Q: What does r²SCAN give for cleavage through a sheet of Sn on Cu sites in the (111) plane of Cu (Fm-3m) (6.03 Sn per nm² or 1 per 3 primitive cells of the plane, neutral cell, cut between atomic planes 2.06 Å apart) (remark: not checked against measurements)?
A: The change in work of separation per Sn solute atom vs. the undoped crystal, without surface relaxation is -1.26 eV, the critical cleavage stress σc for rigid separation is 14.1 GPa and the relative change in peak traction with respect to the pure crystal is -36.4 %.